Q: What does r²SCAN give for the (01-12) surface of SrHg3Ti4O12 (space group R-3)?
A: The specific surface energy is 1.1 J/m2.

Task: estimate the r²SCAN result for the (112) orthorhombic Al5HfSiZr surface (space group Pmma).
Answer: specific surface energy 1.5 J/m2

Q: What does r2SCAN+U give for the (01-12) rhombohedral Bi2CdMnO6 surface (space group R3)?
A: The specific surface energy is 0.6 J/m2.

Task: estimate the GGA-PBEsol result for the (01-15) rhombohedral C7Cr4Ti3 surface (space group R-3m) (non-spin-polarized).
Answer: specific surface energy 2.8 J/m2

Task: estimate the r2SCAN+rVV10 result for the (01-12) cinnabar-type HgSe surface (space group P3221).
Answer: specific surface energy 0.4 J/m2

Q: What does r2SCAN+U give for the (10-11) rhombohedral InNi4O14Tl3 surface (space group R-3m) (non-spin-polarized) (remark: may be polar)?
A: The specific surface energy is 1.3 J/m2.

Q: What does r²SCAN give for the (111) tetragonal Al3Cu4Ga6Ni2 surface (space group P4/mmm) (non-spin-polarized)?
A: The specific surface energy is 1.2 J/m2.

Task: estimate the DFT-LDA result for the (131) surface of YGe3 (space group Cmcm).
Answer: specific surface energy 1.1 J/m2

Task: estimate the r2SCAN+rVV10 result for the (0001) surface of Ca2PtInGaAs3 (space group P3m1).
Answer: specific surface energy 1.0 J/m2

Task: estimate the r²SCAN result for the (101) monoclinic C5Ti2V3 surface (space group C2/m).
Answer: specific surface energy 1.5 J/m2

Q: What does r²SCAN give for the (111) surface of AlBS3 (space group Cc) (remark: may be polar)?
A: The specific surface energy is 0.4 J/m2.

Task: estimate the r2SCAN+D4 result for the (10-11) surface of ω-Zr (space group P6/mmm).
Answer: specific surface energy 1.9 J/m2
When Zr (α (hcp), P63/mmc) is measured, the mean surface energy is 1.9 J/m².

Q: What does r²SCAN give for the (103) orthorhombic Cd3Na2O6Sn surface (space group Fddd)?
A: The specific surface energy is 0.8 J/m2.

Q: What does r²SCAN give for the (102) orthorhombic O2V surface (space group Pbcn)?
A: The specific surface energy is 1.0 J/m2.

Task: estimate the r2SCAN+rVV10 result for the (010) surface of Dy9S8F11 (space group C2/m).
Answer: specific surface energy 0.7 J/m2

Task: estimate the r²SCAN result for the (130) C49 Si2Ti surface.
Answer: specific surface energy 1.7 J/m2

Q: What does r²SCAN give for the (11-1) surface of Bi2Ti2O7 (space group Cc)?
A: The specific surface energy is 0.8 J/m2.

Task: estimate the r2SCAN+rVV10 result for the (0001) surface of NaNbO2 (space group P63/mmc) (remark: may be polar).
Answer: specific surface energy 2.1 J/m2

Task: estimate the r²SCAN result for the (20-1) monoclinic As2BiCs5Si surface (space group P21/m).
Answer: specific surface energy 0.1 J/m2

Task: estimate the r2SCAN+rVV10 result for the (10-10) trigonal CsP2S6Sb surface (space group P3) (remark: perhaps lowered by a distortion).
Answer: specific surface energy 0.3 J/m2

Task: estimate the GGA-PBEsol result for the (001) tetragonal CCr2PrSi2 surface (space group P4/mmm).
Answer: specific surface energy 1.7 J/m2

Task: estimate the r2SCAN+rVV10 result for the (011) monoclinic Sc2Se4Sr surface (space group P2/m).
Answer: specific surface energy 0.7 J/m2

Q: What does GGA-PBEsol give for the (21-30) surface of W2ReC3 (space group P-62c)?
A: The specific surface energy is 3.9 J/m2.

Q: What does r2SCAN+rVV10 give for the (11-26) rhombohedral Be13Cu2Te14 surface (space group R3m) (remark: perhaps lowered by a distortion)?
A: The specific surface energy is 0.6 J/m2.

Task: estimate the r²SCAN result for the (100) CaGeO3 garnet surface.
Answer: specific surface energy 2.1 J/m2

Q: What does r²SCAN give for the (221) surface of Fe3Pt (space group Pm-3n)?
A: The specific surface energy is 2.3 J/m2.

Task: estimate the r2SCAN+rVV10 result for the (101) tetragonal ordered K1.5Na0.5MgSiO4 surface (space group P-4).
Answer: specific surface energy 0.9 J/m2

Q: What does r2SCAN+rVV10 give for the (171) orthorhombic Bi3In4 surface (space group Cmcm) (remark: perhaps lowered by a distortion)?
A: The specific surface energy is 0.5 J/m2.

Q: What does r²SCAN give for the (0001) WC-type HfS surface?
A: The specific surface energy is 1.8 J/m2.

Q: What does r2SCAN+rVV10 give for the (111) orthorhombic BiLiTe2 surface (space group Fdd2)?
A: The specific surface energy is 0.4 J/m2.

Q: What does r2SCAN+rVV10 give for the (211) tetragonal Ba4P2Pd surface (space group I-42d) (remark: perhaps lowered by a distortion)?
A: The specific surface energy is 0.7 J/m2.

Task: estimate the r2SCAN+rVV10 result for the (110) orthorhombic ordered In0.5Al0.5N surface (space group Pna21).
Answer: specific surface energy 2.1 J/m2